Simulation summary

With r2SCAN ΔSCF on r2SCAN+rVV10 geometries, we obtain for a Sn atom (in C4H12N2Sn, which has no bond to the surface; bonded to 2 N) of reacted Sn(NMe2)4 (split into C4H12N2Sn (with no bond to the surface), C2H6N (on Si) and C3H9N (with CH3 from the slab, with no bond to the surface)) on α-cristobalite SiO2(101) with 2.4 OSiMe3 and 2.4 OH per nm² (coverage 0.61 per nm²) (remark: its lab check passed, but had no case like this; one of several forms of this termination; its calibration, in a metal, may not carry over; other products may be lower) a Sn 3d5/2 binding energy (referenced to the vacuum level of the adsorbate-free surface, calibrated to one measured line) of 490.00 eV.